Calculated properties

r2SCAN-D4//PBE0-D3(BJ) predicts that the gas-phase reaction Ir(guan)3 → Ir(guan)2 + guan (guan: N,N'-diisopropyl-2-dimethylamidoguanidinato) (remark: not checked against measurements) has a bond dissociation enthalpy, ΔH_298 of 257.6 kJ/mol.

transition-state theory on rev-vdW-DF2//r2SCAN+rVV10 gives the reaction Hf(NEtMe)4 → Hf(NEtMe)3* + NEtMe* (Hf(NEtMe)4 = tetrakis(ethylmethylamido)hafnium) at a full inhibitor layer of pyridine (bound by pyridine → C5H4N* + ½ H2; 4.7 per nm²), less one molecule per cell, on W (110), bare (at a gas pressure of 10 Pa, in a 1.48 nm² simulation cell) (remark: not checked against measurements; from a constrained structure, not a true saddle; the final products' energy is unknown; with estimated vibrations) a lg(r_net / s⁻¹) per site, competing pathways excluded, T = 150 °C of -39.3, a lg(r_net / s⁻¹) per site, competing pathways excluded, T = 250 °C of -33.2 and a lg(r_net / s⁻¹) per site, competing pathways excluded, T = 350 °C of -29.0.

HISS + transition-state theory with r2SCAN prefactors predicts that interstitial H in amorphous In-Ga-O with an In/Ga atomic ratio of 1/2 (simulation cell of 180 atoms, sample ID 7) (remark: a learned potential made the glass; the activation energy is too high, to judge by measurements) has a defect diffusivity at 100 °C in charge state +1, as log10(D in cm²/s) of -20.4, a defect diffusivity at 200 °C in charge state +1, as log10(D in cm²/s) of -16.5, a defect diffusivity at 300 °C in charge state +1, as log10(D in cm²/s) of -13.9 and a defect diffusivity at 400 °C in charge state +1, as log10(D in cm²/s) of -12.1.

DD-PBE0 + transition-state theory with r2SCAN prefactors gives interstitial H in amorphous In-Zn oxide (In:Zn = 5:1) (174-atom sample no. 5) (remark: a learned potential made the glass; the activation energy is too high, to judge by measurements) a defect diffusivity at 100 °C in charge state +1, as log10(D in cm²/s) of -18.7, a defect diffusivity at 200 °C in charge state +1, as log10(D in cm²/s) of -14.8, a defect diffusivity at 300 °C in charge state +1, as log10(D in cm²/s) of -12.3 and a defect diffusivity at 400 °C in charge state +1, as log10(D in cm²/s) of -10.5.

HSE06 ΔSCF on r2SCAN+rVV10 geometries gives a C atom (in C3H9Si; bonded to 3 H and Si; one of 3 alike) of the adsorbed product of the step O-H* + SiMe3(NMe2) → O-SiMe3* + HNMe2 on hydroxylated monoclinic HfO2(-111), with 2.3 terminal OH and 2.3 bridging OH per nm² (coverage 0.76 per nm²) (remark: not checked against measurements; the product may have lower forms) a C 1s BE shift referenced to C attached to 3 H and one Si in TMSDMA vapor of -0.38 eV.

r2SCAN gives the I2 stacking fault on (0001) in indium phosphide [P6_3mc] an expansion normal to the fault plane of -0.018 Å and a potential energy offset for electrons across the fault, cation-face side minus anion-face side of -0.032 eV.

HSE06 predicts that an O vacancy next to a Ti vacancy (V_{O}–V_{Ti}) in rutile titanium dioxide [P4_2/mnm] (charge -1, spin 1/2, about C1 symmetry, nucleus: O with 3 Ti at 1.93 to 2.00 Å, 2.65 Å from the atom with the most spin) (remark: this charge is never the stable one) has a p-projected spin magnetization within the atom's PAW sphere of 0.017 electrons.

RPA@PBEsol//r2SCAN+rVV10 gives NH2 adsorbed on bare Cu(111) (coverage 1.14 per nm², intact) an adsorption energy (negative if bound) of -2.29 eV.

RPBE//rev-vdW-DF2 gives O3/Ir(111) (methylcyclopentadienyl precoverage 1.9 nm⁻²) (slab area 1.61 × 10⁻¹⁴ cm² per cell) (remark: the same calculation in rev-vdW-DF2 missed its lab check on clean surfaces; includes a transfer of charge that depends on the cell, and is probably overstated; an adsorbed state may be short-lived; only a state on top of the layer, and a chemisorbed one may have been missed; it may split as it lands) an adsorption energy E_ads (negative = bound) of -0.50 eV.

DD-PBE0 on HSE06 geometries gives a substitutional Al atom next to a substitutional B atom (Al_{Si}–B_{Si}) in c-silicon (charge -1, spin 1/2, about C3v symmetry, nucleus: Si with 3 Si at 2.34 to 2.37 Å and 1 Al at 2.46 Å, 3.99 Å from the atom with the most spin, mean of 3 alike) (remark: probably depends on the cell's size) a local spin population from Voronoi analysis of 0.015 electrons.

ωB97M-V//ωB97X-D3(BJ) gives gaseous ScCl2(OiPr) (name: dichloro(isopropoxo)scandium) (remark: not checked against measurements) a vertical IE of 10.53 eV, an adiabatic ionisation energy of 9.70 eV, an EA_vert of 0.94 eV, an AEA of 1.24 eV and a VDE of the anion of 1.48 eV.

PBEsol gives the (41-53) twin grain boundary in WC-structured WC (remark: not checked against measurements) a work of separation per unit area of 4.82 J/m^2.